{"compound": "VMo2WS3O5", "space_group": "Cm, #8", "method": "PBE+D3(BJ)", "formation energy referenced to the Cm phases of WMo2VS8 and WMo2VO8 [meV per atom]": 52.84}
{"compound": "VMo2WS6O2", "space_group": "Cm, #8", "method": "rVV10", "remark": "doubtful: it includes the strain energy of another functional's geometry", "formation energy referenced to the Cm phases of WMo2VS8 and WMo2VO8 [meV per atom]": 29.19}